DFT results

- TlBiCdTe3 in Cmcm: r2SCAN+rVV10 crystal density 7.63 g/cm³, energy above the convex hull of competing phases 35 meV per atom, E_coh per atom 2.66 eV atom⁻¹
- K3LuV2O8 in P-3m1, trigonal: r2SCAN+rVV10 crystal density 3.97 g/cm³, energy above the convex hull of competing phases -36 meV per atom, E_coh per atom 5.69 eV atom⁻¹
- HgCr2O4 in Fd-3m: r²SCAN crystal density 7.47 g/cm³, energy above the convex hull of competing phases 46 meV per atom, E_coh per atom 4.52 eV atom⁻¹; vs experiment: density = 7540 kg/m³ (cubic F)
- NaAlSn5 in P1, triclinic: PBE crystal density 4.63 g/cm³, energy above the convex hull of competing phases 13 meV per atom, E_coh per atom 2.96 eV atom⁻¹
- LaMgPt in P-62m, hexagonal: r²SCAN crystal density 8.43 g/cm³, energy above the convex hull of competing phases -33 meV per atom, E_coh per atom 4.73 eV atom⁻¹, DOS(EF) 0.79 per eV per atom
- ordered HfSnSe2.5S0.5 in Pmn2_1, orthorhombic: r²SCAN crystal density 6.13 g/cm³, energy above the convex hull of competing phases 17 meV per atom, E_coh per atom 4.62 eV atom⁻¹
- MgTi3N in Pm-3m, cubic: r²SCAN crystal density 4.14 g/cm³, energy above the convex hull of competing phases 97 meV per atom, E_coh per atom 4.89 eV atom⁻¹, DOS(EF) 0.59 per eV per atom
- AgFeCl5 in P-1, triclinic: r2SCAN+rVV10 crystal density 3.25 g/cm³, energy above the convex hull of competing phases 10 meV per atom, E_coh per atom 2.98 eV atom⁻¹
- Th2Pd2Sn in P4/mbm, tetragonal: PBEsol crystal density 11.39 g/cm³, DOS(EF) 0.50 per eV per atom
- RbVWBr6 in P3, trigonal: r2SCAN+U+rVV10 crystal density 4.45 g/cm³
- Na2GeOsO6 in P21/c: r²SCAN crystal density 6.56 g/cm³, energy above the convex hull of competing phases 85 meV per atom, E_coh per atom 4.66 eV atom⁻¹, DOS(EF) 0.28 per eV per atom
- NaZnZr2F11 in C2/m, monoclinic: r²SCAN crystal density 3.74 g/cm³, energy above the convex hull of competing phases 4 meV per atom, E_coh per atom 5.21 eV atom⁻¹
- ScPtP in Pnma: HSE06 crystal density 9.57 g/cm³, energy above the convex hull of competing phases -54 meV per atom
- Si in P21/m: r²SCAN crystal density 2.21 g/cm³, energy above the convex hull of competing phases 58 meV per atom, E_coh per atom 4.61 eV atom⁻¹; vs experiment: Si (diamond type, Fd-3m): cohesive energy = 4.68 eV per atom (Born-Haber cycle); Si (phase not stated): density = 2.33 g/cm³ (77 K)
- Mn2SbO6 in P4_2/mnm, tetragonal: r2SCAN+U crystal density 5.76 g/cm³, DOS(EF) 0.086 per eV per atom
- YOs3Si2 in P6/mmm: PBE crystal density 12.08 g/cm³, energy above the convex hull of competing phases 174 meV per atom, E_coh per atom 6.84 eV atom⁻¹, DOS(EF) 0.92 per eV per atom
- NaSbSe2 in C2/c, monoclinic: r2SCAN+rVV10 crystal density 4.74 g/cm³, energy above the convex hull of competing phases -53 meV per atom, E_coh per atom 3.08 eV atom⁻¹; vs experiment: NaSbSe2 (β, NaCl type, high-temperature modification, Fm-3m): density = 4.73 g/cm³ (X-ray density)
- ordered Sr1.5Ca1.5Mn2O7 in Cm, monoclinic: r²SCAN crystal density 4.96 g/cm³, energy above the convex hull of competing phases 31 meV per atom, E_coh per atom 5.38 eV atom⁻¹
- CuNiO2 in I41/amd: r2SCAN+U crystal density 6.93 g/cm³, energy above the convex hull of competing phases 112 meV per atom, DOS(EF) 0.22 per eV per atom
- CsInSn2Br6 in Pmn21: r2SCAN+rVV10 crystal density 4.48 g/cm³, energy above the convex hull of competing phases 41 meV per atom, E_coh per atom 2.98 eV atom⁻¹
- EuPt2Al2 in P-3m1: r²SCAN crystal density 9.28 g/cm³, energy above the convex hull of competing phases 188 meV per atom, E_coh per atom 5.09 eV atom⁻¹, DOS(EF) 0.56 per eV per atom
- BaMn2(PO4)2 in R-3, rhombohedral: r2SCAN+U crystal density 4.41 g/cm³
- Rb2LiLaH5 in P4/nmm: PBE crystal density 3.27 g/cm³, energy above the convex hull of competing phases 23 meV per atom, E_coh per atom 2.44 eV atom⁻¹, DOS(EF) 0.13 per eV per atom
- ZnCoCr4S8 in F-43m: r²SCAN crystal density 3.97 g/cm³, E_coh per atom 4.13 eV atom⁻¹